Computed values

## TaB2 (space group P6/mmm), Na on Ta's site
DFT (r2SCAN) results
Bader charge of Na: 0.79 e
magnetic moment of Na: 0 μB
relaxation volume: 0.5 Å³
shortest Na-B distance: 2.43 Å
shortest Na-Ta distance: 3.09 Å